## MgScPtAu (F-43m)
PBEsol results
bulk modulus K: 124 GPa

## CdZnSiGeAs4 (I-4)
PET-OMat-S (machine-learned potential) results
bulk modulus K: 58 GPa